First-principles data

[LDA] rhombohedral TiHfCSi (R3m, No. 160), at 6 GPa: calculated band gap = 0.00 eV
[PBEsol] monoclinic Ga₄Al₂P₅As (Cm, No. 8), -2% biaxial strain in the (001) plane: volume = 20.1 Å³ per atom
[PBE0@PBE] orthorhombic La₂YAl₃O₉ (Cmmm, No. 65): calculated smallest direct gap = 5.970 eV
[r2SCAN] orthorhombic BaSnZr₂O₆ (Amm2, No. 38): calculated smallest direct gap = 3.856 eV
[PBEsol] rhombohedral Ba₃VMnO₈ (R3m, No. 160), on the lattice of Sr3VMnO8: mean distance to the nearest neighbour = 1.866 Å, mean distance from the Ba site to its first shell of neighbours = 2.692 Å
[PBE] Sb2SSeTe, sheet, +4.5% biaxial strain in its plane (remark: doubtful): ionization energy = 5.28 eV
[PBE] trigonal Li₃Ta₂NbO₉ (P-3m1, No. 164): volume = 12.5 Å³ per atom
[r2SCAN] tetragonal LuS₂ (P4/nmm, No. 129) (remark: doubtful: it includes the strain energy of another functional's geometry): formation energy = -1.83 eV per atom
[PBE] orthorhombic ZrVMn (Imma, No. 74), -0.75% uniaxial strain along [010]: volume = 15.4 Å³ per atom
[PBEsol] TaVO4 (P-421m), no spin: lattice constant a = 4.705 Å, lattice constant c = 5.794 Å, density = 7.661 g/cm³, mean distance to the nearest neighbour = 1.962 Å
[PBE] orthorhombic InGaPSb (Pmm2, No. 25), -2.4% biaxial strain in the (001) plane: calculated band gap = 0.00 eV
[MACE-MPA-0 (machine-learned potential)] trigonal In₂GaSb₃ (P3m1, No. 156), +1% biaxial strain in the (0001) plane: energy relative to the unstrained cell = 1.844 meV/atom, mean in-plane stress, positive in tension = 0.861 GPa